Simulation summary

Compound & Space group & Functional & Result \\
\hline
CaBe$_2$N$_2$ & I4/mcm & an optimally tuned hybrid (PBE-based) & min. direct gap minus E$_g$ (optimally tuned hybrid DFT) 0.11 eV; optimally tuned α$_{SR}$ 24.4 %; spread of the Wannier function used for tuning 1.66 Å² \\
CaZnOS & P63mc & an optimally tuned hybrid (PBE-based, with a spin-orbit correction) & min. direct gap minus E$_g$ (optimally tuned hybrid DFT) 0.00 eV \\
olivine-type calcium thiosilicate & - & an optimally tuned hybrid (PBE-based) & min. direct gap minus E$_g$ (optimally tuned hybrid DFT) 0.00 eV; optimally tuned α$_{SR}$ 37.2 %; spread of the Wannier function used for tuning 1.95 Å² \\
vacancy-ordered double perovskite cesium tellurium bromide & - & an optimally tuned hybrid (PBE-based, with a spin-orbit correction) & min. direct gap minus E$_g$ (optimally tuned hybrid DFT) 0.28 eV \\
Ag2CdO4 & I41/a & an optimally tuned hybrid (PBE-based, with a spin-orbit correction) & min. direct gap minus E$_g$ (optimally tuned hybrid DFT) 0.02 eV \\
Re$_2$Se$_3$S & P-1 & an optimally tuned hybrid (PBE-based, with a spin-orbit correction) & min. direct gap minus E$_g$ (optimally tuned hybrid DFT) 0.02 eV \\
K$_3$Cu$_3$P$_2$ & R-3m & an optimally tuned hybrid (PBE-based, with a spin-orbit correction) & min. direct gap minus E$_g$ (optimally tuned hybrid DFT) 0.00 eV \\
(H3O)2NaAl3F12 & R-3m & an optimally tuned hybrid (PBE-based) & min. direct gap minus E$_g$ (optimally tuned hybrid DFT) 0.04 eV; optimally tuned α$_{SR}$ 48.2 %; spread of the Wannier function used for tuning 0.56 Å² \\
Rb$_2$LiAs$_7$ & R3 & an optimally tuned hybrid (PBE-based, with a spin-orbit correction) & min. direct gap minus E$_g$ (optimally tuned hybrid DFT) 0.09 eV \\
Ba$_2$PbTiO$_6$ & Fm-3m & an optimally tuned hybrid (PBE-based, with a spin-orbit correction) & min. direct gap minus E$_g$ (optimally tuned hybrid DFT) 0.06 eV \\
Rb2PtS2 & Immm & an optimally tuned hybrid (PBE-based, with a spin-orbit correction) & min. direct gap minus E$_g$ (optimally tuned hybrid DFT) 0.61 eV \\
KBr2F & P4/mmm & an optimally tuned hybrid (PBE-based, with a spin-orbit correction) & min. direct gap minus E$_g$ (optimally tuned hybrid DFT) 0.00 eV \\
Lu$_2$HgF$_8$ & Cm & an optimally tuned hybrid (PBE-based, with a spin-orbit correction) & min. direct gap minus E$_g$ (optimally tuned hybrid DFT) 0.16 eV \\
Cs2NaYI6 & Fm-3m & an optimally tuned hybrid (PBE-based, with a spin-orbit correction) & min. direct gap minus E$_g$ (optimally tuned hybrid DFT) 0.00 eV \\
TlAgTe & Pnma & an optimally tuned hybrid (PBE-based, with a spin-orbit correction) & min. direct gap minus E$_g$ (optimally tuned hybrid DFT) 0.14 eV \\
RbYW$_2$O$_8$ & P4/nnc & an optimally tuned hybrid (PBE-based, with a spin-orbit correction) & min. direct gap minus E$_g$ (optimally tuned hybrid DFT) 0.07 eV \\
CsLiLu$_2$Se$_4$ & R-3m & an optimally tuned hybrid (PBE-based, with a spin-orbit correction) & min. direct gap minus E$_g$ (optimally tuned hybrid DFT) 0.78 eV \\
KAs$_3$O$_4$Cl$_2$ & P1 & an optimally tuned hybrid (PBE-based, with a spin-orbit correction) & min. direct gap minus E$_g$ (optimally tuned hybrid DFT) 0.03 eV \\
NaLi(BF4)2 & C2/m & an optimally tuned hybrid (PBE-based) & min. direct gap minus E$_g$ (optimally tuned hybrid DFT) 0.02 eV; optimally tuned α$_{SR}$ 49.6 %; spread of the Wannier function used for tuning 1.16 Å² \\
AgCoP$_2$Se$_6$ & P-31c & an optimally tuned hybrid (PBE-based, with a spin-orbit correction) & min. direct gap minus E$_g$ (optimally tuned hybrid DFT) 0.08 eV \\
lithium tetraborate & I4$_1$cd & an optimally tuned hybrid (PBE-based) & min. direct gap minus E$_g$ (optimally tuned hybrid DFT) 0.07 eV; optimally tuned α$_{SR}$ 37.4 %; spread of the Wannier function used for tuning 0.80 Å² \\
Ca$_4$OCl$_6$ & P6$_3$mc & an optimally tuned hybrid (PBE-based) & min. direct gap minus E$_g$ (optimally tuned hybrid DFT) 0.04 eV; optimally tuned α$_{SR}$ 28.2 %; spread of the Wannier function used for tuning 1.19 Å² \\
PbMgB$_2$O$_5$ & P-1 & an optimally tuned hybrid (PBE-based, with a spin-orbit correction) & min. direct gap minus E$_g$ (optimally tuned hybrid DFT) 0.05 eV \\
LaCuOSe & P4/nmm & an optimally tuned hybrid (PBE-based, with a spin-orbit correction) & min. direct gap minus E$_g$ (optimally tuned hybrid DFT) 0.00 eV \\
Li2SrTiO4 & I-42m & an optimally tuned hybrid (PBE-based, with a spin-orbit correction) & min. direct gap minus E$_g$ (optimally tuned hybrid DFT) 0.03 eV \\
thallium tetrachlorozincate & I-42m & an optimally tuned hybrid (PBE-based, with a spin-orbit correction) & min. direct gap minus E$_g$ (optimally tuned hybrid DFT) 0.01 eV \\
rock-salt AgCl & Fm-3m & an optimally tuned hybrid (PBE-based, with a spin-orbit correction) & min. direct gap minus E$_g$ (optimally tuned hybrid DFT) 2.21 eV \\
potassium pyrocarbonate & C2 & an optimally tuned hybrid (PBE-based) & min. direct gap minus E$_g$ (optimally tuned hybrid DFT) 0.00 eV; optimally tuned α$_{SR}$ 38.8 %; spread of the Wannier function used for tuning 2.03 Å² \\
SrBi$_2$O$_6$ & P-31m & an optimally tuned hybrid (PBE-based, with a spin-orbit correction) & min. direct gap minus E$_g$ (optimally tuned hybrid DFT) 0.14 eV \\
lithium beryllium phosphate & I-4 & an optimally tuned hybrid (PBE-based) & min. direct gap minus E$_g$ (optimally tuned hybrid DFT) 0.49 eV; optimally tuned α$_{SR}$ 37.5 %; spread of the Wannier function used for tuning 1.49 Å² \\
defect chalcopyrite HgAl$_2$Te$_4$ & - & an optimally tuned hybrid (PBE-based, with a spin-orbit correction) & min. direct gap minus E$_g$ (optimally tuned hybrid DFT) 0.05 eV \\
Ba$_2$HfO$_4$ & I4/mmm & an optimally tuned hybrid (PBE-based, with a spin-orbit correction) & min. direct gap minus E$_g$ (optimally tuned hybrid DFT) 0.14 eV \\